Simulation summary

HISS run on fluorine-on-oxygen substitutional defect in InGaZnO4 (amorphous, 3 K/ps cooling), on the oxygen site formerly bound to gallium at 1.88 Å, zinc at 2.02 and 2.10 Å and indium at 2.29 Å, Fermi energy at the conduction band edge, with respect to ½F2 and ½O2 (remark: a learned potential made the glass; not checked against measurements; one site in one model; the ion has left its site, so it's more like an interstitial near a neutral vacancy) finished: ΔEf (charge -1) = 0.25 eV